Computed values

MnTiTe4 [P2/m, monoclinic] by r2SCAN+rVV10 → ⟨q_Bader⟩(Mn) 0.86 e, ⟨q_Bader⟩(Ti) 1.49 e, ⟨q_Bader⟩(Te) -0.59 e
Fe2NiB [I-4, tetragonal] by r2SCAN meta-GGA → ⟨q_Bader⟩(Fe) 0.43 e, ⟨q_Bader⟩(Ni) -0.15 e, ⟨q_Bader⟩(B) -0.70 e
MoCo10B3 [Fm-3m, cubic] by r2SCAN meta-GGA → ⟨q_Bader⟩(Mo) 0.80 e, ⟨q_Bader⟩(Co) 0.06 e, ⟨q_Bader⟩(B) -0.46 e
SrGdAuTe2Se [Cmcm, orthorhombic] by r2SCAN+rVV10 → ⟨q_Bader⟩(Sr) 1.50 e, ⟨q_Bader⟩(Gd) 1.78 e, ⟨q_Bader⟩(Au) -0.34 e, ⟨q_Bader⟩(Te) -0.98 e, ⟨q_Bader⟩(Se) -1.00 e
Na2MnO2 [C2/c, monoclinic] by r2SCAN+U → ⟨q_Bader⟩(Na) 0.84 e, ⟨q_Bader⟩(Mn) 1.33 e, ⟨q_Bader⟩(O) -1.51 e
Yb3Al5O12 garnet by r2SCAN meta-GGA → ⟨q_Bader⟩(Yb) 2.17 e, ⟨q_Bader⟩(Al) 2.57 e, ⟨q_Bader⟩(O) -1.62 e
Sc6N5 [C2/m] by r2SCAN meta-GGA → ⟨q_Bader⟩(Sc) 1.73 e, ⟨q_Bader⟩(N) -1.94 e
Y3Au5Al6 [Pmmn, orthorhombic] by r2SCAN meta-GGA → ⟨q_Bader⟩(Y) 1.72 e, ⟨q_Bader⟩(Au) -2.81 e, ⟨q_Bader⟩(Al) 1.48 e
Sr3BiO6 [R-3, rhombohedral] by r2SCAN meta-GGA → ⟨q_Bader⟩(Sr) 1.62 e, ⟨q_Bader⟩(Bi) 2.60 e, ⟨q_Bader⟩(O) -1.24 e
KLa(SO4)2·H2O [P3221, trigonal] by r2SCAN meta-GGA → ⟨q_Bader⟩(K) 0.89 e, ⟨q_Bader⟩(La) 2.36 e, ⟨q_Bader⟩(H) 0.63 e, ⟨q_Bader⟩(S) 4.08 e, ⟨q_Bader⟩(O) -1.41 e
TaF5 [C2/m, monoclinic] by r2SCAN+rVV10 → ⟨q_Bader⟩(Ta) 3.28 e, ⟨q_Bader⟩(F) -0.66 e
VSiAs [P4/nmm, tetragonal] by r2SCAN meta-GGA → ⟨q_Bader⟩(V) 1.03 e, ⟨q_Bader⟩(Si) -0.37 e, ⟨q_Bader⟩(As) -0.67 e
C11H16O8 [P21] by r2SCAN+rVV10 → ⟨q_Bader⟩(C) 0.54 e, ⟨q_Bader⟩(H) 0.21 e, ⟨q_Bader⟩(O) -1.18 e
C5H4ClNO3S [P21/c] by r2SCAN+rVV10 → ⟨q_Bader⟩(C) 0.23 e, ⟨q_Bader⟩(H) 0.27 e, ⟨q_Bader⟩(O) -1.40 e, ⟨q_Bader⟩(N) -1.36 e, ⟨q_Bader⟩(S) 3.50 e, ⟨q_Bader⟩(Cl) -0.15 e
CrFe2Pt8 [C2/m, monoclinic] by r2SCAN meta-GGA → ⟨q_Bader⟩(Cr) 1.18 e, ⟨q_Bader⟩(Fe) 0.96 e, ⟨q_Bader⟩(Pt) -0.39 e
Tl3Cr2ZrSe6 [C2/m, monoclinic] by r2SCAN+rVV10 → ⟨q_Bader⟩(Tl) 0.48 e, ⟨q_Bader⟩(Cr) 1.23 e, ⟨q_Bader⟩(Zr) 2.05 e, ⟨q_Bader⟩(Se) -0.99 e
C11H11BrN2O2S [P-1] by r2SCAN+rVV10 → ⟨q_Bader⟩(C) 0.29 e, ⟨q_Bader⟩(H) 0.13 e, ⟨q_Bader⟩(O) -1.16 e, ⟨q_Bader⟩(N) -1.30 e, ⟨q_Bader⟩(S) 0.25 e, ⟨q_Bader⟩(Br) -0.03 e
Hf3Ni12Zn [P4/mmm] by r2SCAN meta-GGA → ⟨q_Bader⟩(Hf) 1.59 e, ⟨q_Bader⟩(Ni) -0.42 e, ⟨q_Bader⟩(Zn) 0.31 e
Th2TlH4 [I4/mcm] by r2SCAN meta-GGA → ⟨q_Bader⟩(Th) 1.90 e, ⟨q_Bader⟩(Tl) -1.21 e, ⟨q_Bader⟩(H) -0.65 e
La5Ir3 [P4/ncc] by r2SCAN meta-GGA → ⟨q_Bader⟩(La) 1.22 e, ⟨q_Bader⟩(Ir) -2.04 e
BaAg2PbF8 [I-4] by r2SCAN meta-GGA → ⟨q_Bader⟩(Ag) 0.82 e, ⟨q_Bader⟩(Ba) 1.74 e, ⟨q_Bader⟩(Pb) 2.47 e, ⟨q_Bader⟩(F) -0.73 e
CuCN2 [Cmcm, orthorhombic] by r2SCAN meta-GGA → ⟨q_Bader⟩(Cu) 1.11 e, ⟨q_Bader⟩(C) 1.77 e, ⟨q_Bader⟩(N) -1.44 e
C4H16N2O8S2Zn [C2/m, monoclinic] by r2SCAN+rVV10 → ⟨q_Bader⟩(N) -1.12 e, ⟨q_Bader⟩(H) 0.18 e, ⟨q_Bader⟩(Zn) 1.42 e, ⟨q_Bader⟩(C) 0.28 e, ⟨q_Bader⟩(O) -1.41 e, ⟨q_Bader⟩(S) 4.05 e
FeNiP [I-4m2, tetragonal] by r2SCAN meta-GGA → ⟨q_Bader⟩(Fe) 0.57 e, ⟨q_Bader⟩(Ni) 0.11 e, ⟨q_Bader⟩(P) -0.67 e
CaLa2AlN [P4/mmm, tetragonal] by r2SCAN+rVV10 → ⟨q_Bader⟩(Ca) 1.31 e, ⟨q_Bader⟩(La) 1.31 e, ⟨q_Bader⟩(Al) -2.05 e, ⟨q_Bader⟩(N) -1.89 e
La5Tc2O12 [C2/m, monoclinic] by r2SCAN meta-GGA → ⟨q_Bader⟩(La) 2.15 e, ⟨q_Bader⟩(Tc) 2.12 e, ⟨q_Bader⟩(O) -1.25 e
Sc2Ni12Si7 [P-3, trigonal] by r2SCAN meta-GGA → ⟨q_Bader⟩(Sc) 1.61 e, ⟨q_Bader⟩(Ni) -0.41 e, ⟨q_Bader⟩(Si) 0.24 e
NdTb3S6 [P21/m, monoclinic] by r2SCAN meta-GGA → ⟨q_Bader⟩(Nd) 1.98 e, ⟨q_Bader⟩(Tb) 1.97 e, ⟨q_Bader⟩(S) -1.31 e
LiPbBiBr6 [P-31c, trigonal] by r2SCAN+rVV10 → ⟨q_Bader⟩(Li) 0.91 e, ⟨q_Bader⟩(Pb) 1.24 e, ⟨q_Bader⟩(Bi) 1.54 e, ⟨q_Bader⟩(Br) -0.62 e
Np2AsN2 [P-3m1, trigonal] by r2SCAN meta-GGA → ⟨q_Bader⟩(Np) 2.02 e, ⟨q_Bader⟩(As) -1.12 e, ⟨q_Bader⟩(N) -1.46 e
La2ZnSb4 [P-4m2, tetragonal] by r2SCAN+rVV10 → ⟨q_Bader⟩(La) 1.52 e, ⟨q_Bader⟩(Zn) 0.07 e, ⟨q_Bader⟩(Sb) -0.78 e
La6Zn2N [P21/c, monoclinic] by r2SCAN meta-GGA → ⟨q_Bader⟩(La) 0.89 e, ⟨q_Bader⟩(Zn) -1.64 e, ⟨q_Bader⟩(N) -1.81 e